Calculated properties

HgAl2Te4 (space group Pc), (010) surface by r2SCAN+rVV10 -> specific surface energy 0.41 J/m^2
NiPtS2Br2 (space group P-3m1), temperature: 300 by r2SCAN+rVV10 (remark: without scattering by spins) -> lattice thermal conductivity along the most conductive direction at 300 K (dispersion-corrected r2SCAN) 39.4 W/(m·K), isotopically pure average lattice thermal conductivity at 300 K (r2SCAN, BTE) 27.12 W/(m·K), r2SCAN-BTE κ_l ∥ a at 300 K 39.40 W/(m·K), b-axis lattice thermal conductivity at 300 K from the Boltzmann transport equation with r2SCAN 39.40 W/(m·K), c-axis lattice thermal conductivity at 300 K from the Boltzmann transport equation with r2SCAN 0.85 W/(m·K)
BeB2S4 (space group No. 82) by DD-RSH-CAM -> computed bandgap 3.66 eV
Sc-Zr-Tc-Al compound Sc4Zr2Tc3Al3 (space group No. 164), (01-12) face by r2SCAN -> specific surface energy 1.89 J/m^2
gadolinium iron oxide (GdFeO3) (space group No. 161) by r2SCAN+U, with HSE06's ε∞ -> maximum thickness-mode coupling k_t² for longitudinal bulk acoustic waves 29.6 %, highest longitudinal piezoelectric g constant 80.4 mV m/N, max. harvester FoM e31,f²/ε 5.3 GPa, k²_max (thickness-shear mode) 12.8 %
TiGeO4 (space group No. 119), (112) face by r2SCAN -> specific surface energy 1.08 J/m^2
Fe-Co-Ir compound Fe2CoIr (space group No. 123) by G0W0 from PBEsol -> G0W0/PBEsol hot-electron lifetime at 2 eV 2.1 fs, electron inelastic mean free path at 2 eV (G0W0 on top of PBEsol) 1.2 nm, electron inelastic mean free path at 5 eV (G0W0 on top of PBEsol) 1.2 nm, hole lifetime at 2 eV (G0W0 on PBEsol) 4.7 fs, inelastic mean free path λ_h for holes at 2 eV from one-shot GW with a PBEsol starting point 0.8 nm, majority/minority spin ratio of the hot-electron mean free path at 2 eV from one-shot GW on top of PBEsol 16.4
Co4Rh2O9 (space group P-3c1) by HSE06 -> computed E_g^dir 2.77 eV, computed band gap including spin-orbit coupling 2.68 eV
tin tungsten oxide (SnWO4) (space group No. 14) by HSE06 -> computed E_g^dir 3.18 eV; vs experimental value: SnWO4 (β, P213): band gap = 2.7 eV (approximate)
palladium gold hydride (PdAuH) (space group No. 160) by r2SCAN -> formation energy -0.05 eV per atom
gallium aluminum carbide (GaAl2C) (space group No. 164) by r2SCAN -> total magnetic moment per atom 0.00 μB per atom
stannite ZnCu2SiTe4 (space group No. 121), temperature: 300 by r2SCAN -> c-axis lattice thermal conductivity at 300 K from the Boltzmann transport equation with r2SCAN 7.33 W/(m·K)